Computed values

Within hybrid DFT (HSE06), niobium substituting for tin adjacent to indium substituting for tin (NbSn–InSn) in rutile O₂Sn (charge +1, spin 1/2, about Cs symmetry, nucleus: Sn with 6 O at 2.01 to 2.18 Å, 2.18 Å from the atom with the most spin) (remark: the isotropic part lacks core polarization) is found to have a smallest-magnitude principal value of the ¹¹⁹Sn hyperfine tensor of 92.8 MHz, a ¹¹⁹Sn HFC tensor principal value (second largest in magnitude) of 99.4 MHz and a principal ¹¹⁹Sn hyperfine coupling constant of largest magnitude of 113 MHz. Within hybrid DFT (HSE06), tin substituting for hafnium (SnHf) in zircon-type HfO₄Si (charge +1, spin 1/2, about C1 symmetry, nucleus: Sn with 7 O at 2.04 to 2.22 Å, part of the defect, 2.81 Å from the atom with the most spin) (remark: the isotropic part lacks core polarization) is found to have a smallest-magnitude principal value of the ¹¹⁹Sn hyperfine tensor of 38.1 MHz, a ¹¹⁹Sn HFC tensor principal value (second largest in magnitude) of 39.9 MHz and a principal ¹¹⁹Sn hyperfine coupling constant of largest magnitude of 47.5 MHz.